When P replacing Ge in α-quartz germanium dioxide (q = +1, point group C2) is calculated with RPBE at r2SCAN's lattice, the average P–O bond length over 4 bonds to the defect P is 1.561 Å.